HSE06 on r²SCAN geometries run on amorphous InGaZnO₄ quenched at 270 K/ps, Ga atom (with a share of the trapped electrons; neighbours O at 1.83, 1.84 and 1.91 Å; nearest metal Ga at 2.45 Å; 1.44 Å from the defect) at an O vacancy (charge 0; the missing O was bonded to 1 In and 2 Ga; nearest metals Ga at 1.4 Å, Ga at 1.5 Å, In at 2.3 Å, In at 3.3 Å and In at 3.7 Å) (remark: such values missed their lab check; a learned potential made the glass; includes a lasting rearrangement of the glass; the sign means little, as η is near 1) finished: quadrupole coupling C_Q of ⁷¹Ga = 18.6 MHz, field-gradient asymmetry η = 0.87